DFT results

Calculations on gaseous Ag(PH3)⁺ (singlet, cation of: (phosphine)silver) with ωB97X-D3(BJ) yield a ZPVE of 0.745 eV, a minimum harmonic frequency ω_min of 272 cm^-1 and a maximum harmonic vibrational wavenumber of 2559 cm^-1.

With ωB97X-D3(BJ), we obtain for gaseous Hf(NMe2)(OH)2 (name: (dimethylamido)dihydroxohafnium) a ZPVE of 2.902 eV.